Relaxed structures from a DFT study of Nb on Bi's site in BiSbTe3 (P2/m)

They can include metastable forms and reference structures, such as a clean host or a free molecule. Learned potentials proposed many of the starting structures, and made any amorphous part.

A periodic cell (Bi9NbSb10Te30, charge +1, net moment 1 μB), relaxed in HSE06:
50
Lattice="-7.5259 8.6777 0.0044 5.0161 4.3389 10.3884 2.5098 8.6777 -10.3928" pbc="T T T"
Sb 1.315 10.833 -8.405
Bi -2.5 13.042 -8.39
Te -3.698 15.428 -6.921
Te 0.097 8.662 -6.737
Te 0.109 12.985 -6.746
Te -1.207 6.515 -3.717
Te 2.428 8.677 -3.665
Te -1.215 10.839 -3.714
Te -1.206 15.136 -3.676
Te -5.12 13.01 -3.631
Te 2.459 13.023 -3.64
Sb 1.249 6.506 -1.975
Bi -2.484 8.665 -2.032
Sb -6.289 10.831 -1.993
Sb 1.237 10.804 -1.982
Bi -2.501 13.015 -2.028
Bi 5.003 12.973 -2.037
Bi -2.501 17.33 -2.012
Sb 1.254 15.168 -1.928
Te -0.006 4.35 0.002
Te 3.761 6.501 0.012
Te -0.002 8.687 -0.002
Te 3.758 10.85 0
Te 0.002 13 0.012
Te 3.767 15.192 0.019
Te 0.006 17.34 -0.001
Te -3.867 6.655 0.112
Te -7.354 8.662 0.119
Te -3.848 10.687 0.128
Nb -5.029 8.68 1.805
Bi 2.515 4.324 2.016
Sb -1.266 6.481 1.976
Bi 2.474 8.683 2.031
Sb -1.256 10.891 2.016
Sb 6.268 10.883 1.981
Bi 2.485 13.041 2.032
Sb -1.227 15.219 2.005
Te -2.723 8.675 3.4
Te 1.36 1.935 3.531
Te 1.178 6.49 3.71
Te 5.115 8.701 3.653
Te 1.165 10.844 3.731
Te -2.426 13.01 3.679
Te 1.208 15.214 3.727
Te 3.805 6.539 6.689
Te -3.692 10.83 6.68
Te -0.088 13.034 6.728
Te -0.095 8.674 6.753
Bi 2.536 8.667 8.355
Sb -1.258 10.821 8.377

A periodic cell (Bi9NbSb10Te30, net moment 2 μB), relaxed in HSE06:
50
Lattice="-7.5259 8.6777 0.0044 5.0161 4.3389 10.3884 2.5098 8.6777 -10.3928" pbc="T T T"
Sb 1.314 10.845 -8.389
Bi -2.5 13.048 -8.379
Te -3.703 15.379 -6.896
Te 0.098 8.666 -6.736
Te 0.103 13.006 -6.728
Te -1.205 6.501 -3.713
Te 2.428 8.68 -3.668
Te -1.213 10.843 -3.721
Te -1.209 15.138 -3.673
Te -5.115 13.018 -3.632
Te 2.467 13.005 -3.647
Sb 1.244 6.497 -1.983
Bi -2.505 8.665 -2.021
Sb -6.301 10.846 -1.96
Sb 1.249 10.808 -1.994
Bi -2.499 13.006 -2.031
Bi 5.017 12.978 -2.034
Bi -2.495 17.321 -2.007
Sb 1.271 15.165 -1.923
Te 0.014 4.327 -0.026
Te -0.002 8.683 0
Te 3.75 10.848 -0.005
Te 0.003 13.007 0.007
Te -3.758 15.186 0.003
Te 3.756 15.179 -0.009
Te 0.007 17.328 -0.002
Te -3.847 6.634 0.083
Te -7.389 8.68 0.089
Te -3.839 10.713 0.101
Nb -5.032 8.68 1.822
Bi 2.503 4.328 2.024
Sb -1.271 6.514 1.987
Bi 2.474 8.682 2.02
Sb -1.262 10.872 2.011
Sb 6.291 10.889 1.993
Bi 2.482 13.041 2.017
Sb -1.231 15.214 1.993
Te -2.677 8.662 3.427
Te 1.331 1.983 3.523
Te 5.118 8.693 3.647
Te 1.173 6.497 3.719
Te 1.176 10.842 3.725
Te -2.432 12.999 3.676
Te 1.205 15.213 3.727
Te 3.795 6.537 6.7
Te -3.694 10.83 6.677
Te -0.093 13.017 6.735
Te -0.091 8.677 6.758
Bi 2.518 8.673 8.372
Sb -1.259 10.836 8.391

A periodic cell (Bi9NbSb10Te30, charge -1, net moment 3 μB), relaxed in HSE06:
50
Lattice="-7.5259 8.6777 0.0044 5.0161 4.3389 10.3884 2.5098 8.6777 -10.3928" pbc="T T T"
Sb 1.325 10.86 -8.385
Bi -2.526 13.061 -8.356
Te -3.713 15.373 -6.876
Te 0.122 8.667 -6.736
Te 0.101 13.022 -6.728
Te -1.206 6.496 -3.719
Te 2.42 8.681 -3.672
Te -1.209 10.849 -3.725
Te 2.466 13.002 -3.652
Te -1.203 15.142 -3.674
Te -5.112 13.033 -3.643
Sb 1.245 6.487 -1.995
Bi -2.521 8.668 -2.009
Sb 1.268 10.816 -1.985
Bi -2.501 12.992 -2.022
Bi 5.029 12.991 -2.007
Bi -2.494 17.314 -1.997
Sb -6.303 10.841 -1.94
Sb 1.281 15.153 -1.917
Te 0.014 4.321 -0.035
Te -0.001 8.686 0
Te 3.74 10.842 -0.013
Te 0.017 13.028 -0.009
Te -3.755 15.192 -0.005
Te 3.756 15.174 -0.021
Te 0.011 17.335 -0.009
Te -3.832 6.625 0.079
Te -7.412 8.677 0.069
Te -3.821 10.735 0.088
Nb -5.027 8.685 1.824
Bi 2.47 4.321 2.033
Sb -1.28 6.532 1.985
Bi 2.476 8.681 2.024
Sb -1.267 10.843 2.005
Sb 6.321 10.866 2.009
Bi 2.493 13.031 2.012
Sb -1.247 15.196 1.986
Te -2.658 8.674 3.429
Te 1.316 1.992 3.531
Te 1.167 6.507 3.726
Te 5.123 8.671 3.656
Te 1.192 10.839 3.731
Te -2.437 12.992 3.666
Te 1.198 15.201 3.725
Te 3.792 6.526 6.697
Te -0.095 8.682 6.741
Te -3.686 10.834 6.674
Te -0.1 13.02 6.729
Bi 2.49 8.675 8.371
Sb -1.261 10.845 8.388

A periodic cell (Bi9NbSb10Te30, charge -2), relaxed in HSE06:
50
Lattice="-7.5259 8.6777 0.0044 5.0161 4.3389 10.3884 2.5098 8.6777 -10.3928" pbc="T T T"
Sb 1.245 10.861 -8.383
Bi -2.525 13.058 -8.428
Te -3.606 15.437 -6.922
Te 0.101 12.992 -6.753
Te 0.081 8.674 -6.731
Te -1.261 6.511 -3.774
Te 2.399 8.707 -3.681
Te -1.223 10.84 -3.731
Te -1.192 15.14 -3.675
Te 2.485 12.993 -3.606
Te -5.147 13.083 -3.642
Bi -2.5 8.676 -2.081
Bi -2.5 13.008 -2.067
Sb 1.24 6.489 -2.005
Sb 1.324 10.799 -1.964
Bi 5.062 12.995 -2.009
Bi -2.458 17.316 -2.018
Sb -6.318 10.835 -1.892
Sb 1.286 15.131 -1.819
Te -0.013 4.302 -0.077
Te 3.7 6.503 -0.024
Te -0.063 8.688 0.007
Te 3.744 10.832 0.005
Te -0.026 13.036 0.007
Te 3.761 15.208 0.01
Te -0.03 17.322 -0.001
Te -3.852 6.651 0.088
Te -7.349 8.724 0.098
Te -3.85 10.678 0.083
Sb -1.252 6.471 1.943
Nb -4.987 8.686 1.853
Bi 2.509 4.274 1.957
Bi 2.418 8.684 1.992
Bi 2.461 13.039 1.994
Sb -1.265 15.213 1.951
Sb -1.267 10.876 2.066
Sb 6.271 10.873 2.058
Te -2.741 8.609 3.357
Te 1.393 1.899 3.473
Te 5.1 8.716 3.631
Te 1.17 6.47 3.667
Te 1.163 10.857 3.728
Te -2.466 13.004 3.676
Te 1.187 15.223 3.681
Te 3.748 6.523 6.7
Te -3.706 10.825 6.676
Te -0.162 13.002 6.723
Te -0.165 8.697 6.759
Bi 2.474 8.708 8.325
Sb -1.251 10.858 8.379

A periodic cell (Bi9NbSb10Te30, charge -2, net moment 2 μB), relaxed in HSE06:
50
Lattice="-7.5259 8.6777 0.0044 5.0161 4.3389 10.3884 2.5098 8.6777 -10.3928" pbc="T T T"
Sb 1.326 10.863 -8.392
Bi -2.526 13.065 -8.36
Te -3.702 15.372 -6.862
Te 0.114 13.014 -6.751
Te 0.118 8.663 -6.736
Te -1.209 6.49 -3.721
Te 2.439 8.701 -3.656
Te -1.188 10.85 -3.721
Te -1.188 15.16 -3.663
Te 2.475 13.018 -3.637
Te -5.103 13.05 -3.632
Sb 1.253 6.478 -1.985
Bi -2.514 8.666 -2.025
Sb 1.283 10.812 -1.974
Bi -2.487 13.001 -2.025
Bi 5.019 12.998 -2.005
Bi -2.491 17.332 -1.988
Sb -6.299 10.831 -1.92
Sb 1.279 15.161 -1.885
Te 0.001 4.324 -0.043
Te 3.759 6.512 -0.016
Te -0.005 8.688 -0.006
Te 3.754 10.842 0.002
Te 0.011 13.021 0.008
Te 3.771 15.174 -0.005
Te 0.014 17.341 0.002
Te -3.822 6.621 0.063
Te -7.404 8.683 0.056
Te -3.83 10.729 0.069
Nb -5.028 8.678 1.82
Bi 2.471 4.312 2.017
Sb -1.272 6.522 1.954
Bi 2.463 8.678 2.02
Sb -1.282 10.831 2.001
Sb 6.322 10.875 2.021
Bi 2.49 13.028 2.013
Sb -1.255 15.195 1.983
Te -2.653 8.651 3.411
Te 1.318 1.998 3.526
Te 5.115 8.673 3.642
Te 1.161 6.495 3.707
Te 1.171 10.832 3.722
Te -2.449 12.987 3.655
Te 1.201 15.206 3.716
Te 3.786 6.515 6.695
Te -3.697 10.833 6.68
Te -0.106 13.022 6.743
Te -0.124 8.678 6.766
Bi 2.484 8.678 8.353
Sb -1.274 10.851 8.407

A periodic cell (Bi9NbSb10Te30, charge +2), relaxed in DD-RSH-CAM:
50
Lattice="-7.5259 8.6777 0.0044 5.0161 4.3389 10.3884 2.5098 8.6777 -10.3928" pbc="T T T"
Sb 1.284 10.82 -8.383
Bi -2.511 13.035 -8.377
Te -3.696 15.446 -6.9
Te 0.091 8.657 -6.703
Te 0.107 12.975 -6.724
Te -1.206 6.516 -3.744
Te 2.438 8.675 -3.7
Te -1.206 10.84 -3.749
Te -5.129 13.001 -3.653
Te 2.46 13.033 -3.679
Te -1.202 15.143 -3.717
Bi -2.48 8.669 -2.053
Sb 1.248 6.509 -1.968
Sb -6.274 10.819 -2.03
Sb 1.241 10.803 -2.001
Bi -2.496 13.018 -2.04
Bi 4.994 12.978 -2.048
Sb 1.243 15.176 -1.951
Bi -2.508 17.337 -2.013
Te -0.012 4.37 0.028
Te -0.003 8.686 -0.002
Te 3.771 10.858 0.011
Te -0.006 12.98 0.027
Te -3.766 15.167 0.031
Te 3.768 15.192 0.045
Te 0.011 17.35 0
Te -3.882 6.667 0.125
Te -7.329 8.669 0.171
Te -3.851 10.673 0.151
Nb -5.023 8.676 1.82
Bi 2.539 4.331 2.028
Sb -1.259 6.451 1.953
Bi 2.476 8.686 2.042
Sb -1.244 10.904 1.995
Sb 6.256 10.867 1.987
Sb -1.229 15.219 2.015
Bi 2.487 13.04 2.055
Te -2.75 8.674 3.404
Te 1.368 1.916 3.526
Te 1.173 6.485 3.717
Te 5.116 8.705 3.685
Te -2.417 13.017 3.704
Te 1.153 10.84 3.755
Te 1.213 15.222 3.759
Te 3.816 6.538 6.657
Te -0.108 8.674 6.738
Te -3.698 10.827 6.652
Te -0.088 13.051 6.681
Bi 2.548 8.667 8.359
Sb -1.265 10.827 8.36

A periodic cell (Bi9NbSb10Te30, charge +1, net moment 1 μB), relaxed in DD-RSH-CAM with forces of up to 0.11 eV/Å left:
50
Lattice="-7.5259 8.6777 0.0044 5.0161 4.3389 10.3884 2.5098 8.6777 -10.3928" pbc="T T T"
Sb 1.315 10.832 -8.4
Bi -2.499 13.042 -8.379
Te -3.696 15.436 -6.903
Te 0.098 8.66 -6.71
Te 0.108 12.983 -6.717
Te -1.211 6.515 -3.751
Te 2.428 8.68 -3.695
Te -1.22 10.841 -3.747
Te -5.123 13.012 -3.659
Te 2.455 13.025 -3.671
Te -1.209 15.139 -3.709
Sb 1.248 6.508 -1.981
Bi -2.489 8.666 -2.041
Sb -6.294 10.832 -1.995
Sb 1.237 10.81 -1.987
Bi -2.506 13.013 -2.037
Bi 5.008 12.975 -2.047
Bi -2.5 17.331 -2.023
Sb 1.253 15.169 -1.934
Te -0.006 4.349 0.001
Te 3.761 6.5 0.014
Te -0.004 8.687 -0.001
Te 3.756 10.851 0
Te 0.001 12.999 0.011
Te 3.766 15.194 0.02
Te 0.006 17.341 -0.001
Te -3.872 6.657 0.118
Te -7.354 8.658 0.126
Te -3.845 10.684 0.136
Nb -5.026 8.68 1.821
Bi 2.516 4.324 2.027
Sb -1.264 6.479 1.982
Bi 2.476 8.682 2.042
Sb -1.252 10.889 2.021
Sb 6.268 10.877 1.984
Bi 2.487 13.038 2.042
Sb -1.227 15.216 2.009
Te -2.723 8.675 3.414
Te 1.37 1.926 3.554
Te 1.183 6.489 3.745
Te 5.115 8.699 3.684
Te -2.424 13.009 3.709
Te 1.17 10.84 3.765
Te 1.214 15.215 3.758
Te -3.695 10.828 6.643
Te 3.8 6.541 6.654
Te -0.094 8.672 6.726
Te -0.089 13.038 6.7
Bi 2.53 8.672 8.348
Sb -1.259 10.824 8.374

A periodic cell (Bi9NbSb10Te30, net moment 2 μB), relaxed in DD-RSH-CAM:
50
Lattice="-7.5259 8.6777 0.0044 5.0161 4.3389 10.3884 2.5098 8.6777 -10.3928" pbc="T T T"
Sb 1.313 10.842 -8.385
Bi -2.5 13.048 -8.368
Te -3.7 15.387 -6.878
Te 0.099 8.664 -6.709
Te 0.101 13.002 -6.701
Te -1.218 10.844 -3.754
Te -1.208 6.502 -3.746
Te 2.428 8.683 -3.697
Te -5.118 13.02 -3.66
Te 2.464 13.008 -3.677
Te -1.209 15.14 -3.706
Sb 1.244 6.499 -1.988
Bi -2.508 8.666 -2.03
Sb -6.303 10.847 -1.964
Sb 1.248 10.813 -1.999
Bi -2.503 13.004 -2.039
Bi 5.021 12.981 -2.042
Bi -2.495 17.322 -2.018
Sb 1.27 15.166 -1.929
Te 0.013 4.329 -0.026
Te -0.003 8.683 0.001
Te 3.75 10.848 -0.004
Te 0.003 13.005 0.006
Te -3.758 15.184 0.005
Te 3.758 15.183 -0.007
Te 0.008 17.33 -0.002
Te -3.852 6.636 0.088
Te -7.388 8.676 0.096
Te -3.838 10.712 0.108
Nb -5.03 8.679 1.837
Bi 2.506 4.329 2.034
Sb -1.269 6.51 1.991
Bi 2.477 8.681 2.031
Sb -1.258 10.87 2.015
Sb 6.289 10.883 1.997
Bi 2.484 13.039 2.029
Sb -1.231 15.211 1.998
Te -2.682 8.662 3.441
Te 1.341 1.973 3.546
Te 5.117 8.69 3.677
Te -2.43 12.998 3.705
Te 1.178 6.494 3.753
Te 1.181 10.839 3.758
Te 1.21 15.213 3.76
Te -3.697 10.828 6.642
Te 3.791 6.539 6.666
Te -0.091 8.678 6.733
Te -0.094 13.02 6.707
Bi 2.514 8.678 8.365
Sb -1.261 10.838 8.388

A periodic cell (Bi9NbSb10Te30, charge -1, net moment 3 μB), relaxed in DD-RSH-CAM:
50
Lattice="-7.5259 8.6777 0.0044 5.0161 4.3389 10.3884 2.5098 8.6777 -10.3928" pbc="T T T"
Sb 1.325 10.857 -8.38
Bi -2.522 13.059 -8.343
Te -3.707 15.381 -6.855
Te 0.123 8.666 -6.71
Te 0.105 13.016 -6.701
Te -1.213 10.851 -3.755
Te -1.212 6.498 -3.75
Te 2.42 8.683 -3.698
Te -5.115 13.036 -3.668
Te 2.464 13.005 -3.679
Te -1.204 15.144 -3.702
Sb 1.244 6.49 -2.001
Bi -2.522 8.669 -2.022
Sb -6.304 10.845 -1.951
Sb 1.266 10.82 -1.992
Bi -2.505 12.99 -2.032
Bi 5.029 12.992 -2.018
Bi -2.495 17.316 -2.011
Sb 1.279 15.155 -1.927
Te 0.012 4.324 -0.034
Te -0.002 8.686 0
Te 3.742 10.842 -0.009
Te 0.015 13.025 -0.008
Te -3.756 15.189 -0.003
Te 3.761 15.177 -0.017
Te 0.012 17.338 -0.007
Te -3.837 6.627 0.081
Te -7.411 8.673 0.072
Te -3.821 10.733 0.092
Nb -5.028 8.685 1.837
Bi 2.475 4.322 2.045
Sb -1.278 6.527 1.99
Bi 2.479 8.679 2.039
Sb -1.263 10.843 2.009
Sb 6.318 10.862 2.013
Bi 2.497 13.031 2.027
Sb -1.246 15.193 1.992
Te -2.664 8.672 3.444
Te 1.326 1.985 3.555
Te 5.125 8.668 3.682
Te -2.433 12.991 3.691
Te 1.168 6.504 3.758
Te 1.196 10.837 3.762
Te 1.202 15.201 3.756
Te -3.691 10.834 6.644
Te 3.788 6.527 6.666
Te -0.101 8.68 6.716
Te -0.103 13.025 6.704
Bi 2.487 8.678 8.361
Sb -1.262 10.845 8.383

A periodic cell (Bi9NbSb10Te30, charge -2), relaxed in DD-RSH-CAM with forces of up to 0.15 eV/Å left:
50
Lattice="-7.5259 8.6777 0.0044 5.0161 4.3389 10.3884 2.5098 8.6777 -10.3928" pbc="T T T"
Sb 1.252 10.863 -8.379
Bi -2.528 13.055 -8.415
Te -3.595 15.445 -6.905
Te 0.088 8.674 -6.708
Te 0.094 12.99 -6.736
Te -1.272 6.514 -3.8
Te -1.228 10.842 -3.759
Te 2.402 8.713 -3.707
Te -5.147 13.078 -3.655
Te -1.2 15.139 -3.692
Te 2.487 12.999 -3.63
Bi -2.511 8.678 -2.088
Bi -2.506 13 -2.067
Sb 1.235 6.499 -2.014
Sb 1.312 10.808 -1.979
Bi 5.069 12.995 -2.019
Bi -2.462 17.321 -2.034
Sb -6.314 10.834 -1.912
Sb 1.281 15.129 -1.841
Te -0.02 4.308 -0.083
Te 3.703 6.504 -0.026
Te -0.06 8.688 0.005
Te 3.751 10.837 0.009
Te -0.024 13.022 0.014
Te 3.772 15.213 0.012
Te -0.027 17.326 -0.003
Te -3.858 6.654 0.092
Te -7.35 8.711 0.105
Te -3.845 10.671 0.098
Sb -1.256 6.468 1.942
Nb -4.993 8.682 1.868
Bi 2.51 4.278 1.967
Bi 2.424 8.688 2.011
Bi 2.47 13.04 2.009
Sb -1.266 15.211 1.96
Sb -1.265 10.878 2.067
Sb 6.281 10.868 2.058
Te -2.765 8.602 3.367
Te 1.407 1.885 3.489
Te 1.175 6.472 3.695
Te 5.099 8.708 3.659
Te -2.46 13.004 3.7
Te 1.2 15.222 3.712
Te 1.17 10.857 3.761
Te -3.708 10.824 6.644
Te 3.749 6.529 6.68
Te -0.172 8.692 6.738
Te -0.16 13.004 6.695
Bi 2.467 8.716 8.32
Sb -1.255 10.854 8.374

A periodic cell (Bi9NbSb10Te30, charge -2, net moment 2 μB), relaxed in DD-RSH-CAM:
50
Lattice="-7.5259 8.6777 0.0044 5.0161 4.3389 10.3884 2.5098 8.6777 -10.3928" pbc="T T T"
Sb 1.313 10.858 -8.391
Bi -2.523 13.064 -8.363
Te -3.693 15.384 -6.855
Te 0.105 8.661 -6.72
Te 0.104 13.01 -6.723
Te -1.23 6.492 -3.766
Te -1.213 10.846 -3.767
Te 2.425 8.706 -3.688
Te 2.461 13.015 -3.667
Te -5.121 13.061 -3.665
Te -1.197 15.153 -3.696
Bi -2.523 8.668 -2.055
Bi -2.509 12.995 -2.054
Sb 1.242 6.485 -1.995
Sb 1.276 10.818 -1.989
Bi 5.016 12.994 -2.031
Bi -2.495 17.333 -2.018
Sb -6.311 10.838 -1.916
Sb 1.271 15.163 -1.893
Te -0.01 4.322 -0.05
Te 3.742 6.508 -0.032
Te -0.021 8.686 -0.008
Te 3.738 10.842 -0.016
Te -0.004 13.027 -0.002
Te 3.764 15.177 -0.016
Te 0.001 17.337 0.001
Te -3.848 6.625 0.059
Te -7.404 8.69 0.054
Te -3.845 10.724 0.065
Nb -5.036 8.679 1.817
Bi 2.47 4.308 2.02
Sb -1.279 6.523 1.963
Bi 2.457 8.676 2.014
Sb -1.291 10.829 2.009
Sb 6.311 10.869 2.029
Bi 2.475 13.033 2.006
Sb -1.259 15.193 1.97
Te -2.685 8.648 3.437
Te 1.318 1.981 3.539
Te 1.154 6.496 3.729
Te 5.104 8.676 3.656
Te 1.166 10.83 3.741
Te -2.46 12.981 3.678
Te 1.187 15.206 3.731
Te -3.71 10.831 6.635
Te 3.773 6.518 6.662
Te -0.134 8.68 6.732
Te -0.123 13.024 6.712
Bi 2.471 8.679 8.328
Sb -1.27 10.856 8.391

A periodic cell (Bi9NbSb10Te30, charge -2, net moment 4 μB), relaxed in DD-RSH-CAM:
50
Lattice="-7.5259 8.6777 0.0044 5.0161 4.3389 10.3884 2.5098 8.6777 -10.3928" pbc="T T T"
Sb 1.325 10.858 -8.387
Bi -2.522 13.063 -8.345
Te -3.693 15.38 -6.841
Te 0.119 8.663 -6.712
Te 0.119 13.009 -6.726
Te -1.218 6.492 -3.751
Te 2.438 8.702 -3.681
Te -1.194 10.852 -3.75
Te 2.474 13.02 -3.661
Te -5.107 13.052 -3.654
Te -1.191 15.159 -3.688
Sb 1.25 6.484 -1.993
Bi -2.515 8.668 -2.04
Sb 1.282 10.818 -1.984
Bi -2.491 12.999 -2.036
Bi 5.022 12.998 -2.017
Bi -2.492 17.334 -2.005
Sb -6.3 10.835 -1.932
Sb 1.277 15.164 -1.896
Te 0 4.325 -0.041
Te 3.759 6.509 -0.015
Te -0.006 8.688 -0.006
Te 3.756 10.843 0.005
Te 0.01 13.019 0.009
Te 3.776 15.176 -0.001
Te 0.013 17.343 0.003
Te -3.826 6.621 0.062
Te -7.404 8.679 0.059
Te -3.828 10.727 0.072
Nb -5.027 8.678 1.831
Bi 2.476 4.312 2.03
Sb -1.272 6.516 1.959
Bi 2.466 8.677 2.037
Sb -1.28 10.832 2.006
Sb 6.321 10.871 2.024
Bi 2.494 13.028 2.03
Sb -1.253 15.192 1.991
Te -2.661 8.65 3.429
Te 1.331 1.989 3.55
Te 1.164 6.493 3.737
Te 5.117 8.669 3.667
Te -2.446 12.985 3.678
Te 1.206 15.206 3.747
Te 1.178 10.831 3.753
Te 3.781 6.516 6.667
Te -0.129 8.678 6.744
Te -3.703 10.834 6.651
Te -0.11 13.027 6.719
Bi 2.481 8.68 8.342
Sb -1.277 10.852 8.403
